Computed values

the study of adsorption in HSE06 (starting from r2SCAN's structures) gives the (112) surface of Mg5Ga2 in Ibam a hybrid-DFT (HSE06) adsorption energy for *Cl of -2.162 eV.

the study of adsorption in HSE06 (starting from r2SCAN's structures) predicts that a (011̄2) slab of Ti₂ScN₃ in P3̄m1 has a hybrid-DFT (HSE06) adsorption energy for *Cl of -1.797 eV.